{"formula": "one He atom on free-standing monolayer 1T-HfS2 with one S vacancy in the upper face", "case": "at the transition state for permeation", "xc": "r²SCAN+rVV10", "pore widening as mean in-plane displacement of the nearest Hf atoms away from the guest [Å]": 0.01}